{"compound": "a-InGaZnO4", "system": "O atom (neighbours Zn at 1.94 Å (which has 5 O), Ga at 2.00 Å (5 O), Zn at 2.05 Å (4 O), In at 2.11 Å (6 O); 2.43 Å from the defect) at interstitial H (charge -1; as H on metal; nearest metals Zn at 1.7 Å, Ga at 1.9 Å, In at 3.0 Å, In at 3.3 Å and Zn at 3.4 Å)", "method": "DFT (r2SCAN)", "remark": "not checked against measurements; a learned potential made the glass; usually not the lowest form at this charge; without the cell's charged background, about 0.2 eV higher per unit of positive charge; with the core hole its sign may differ", "O 1s XPS binding energy shift (initial-state approximation) referenced to the mean of all O sites in the defect-free film [eV]": -0.43, "initial-state contribution to the O 1s binding energy shift, referenced to the same atom with no defect present [eV]": -0.80}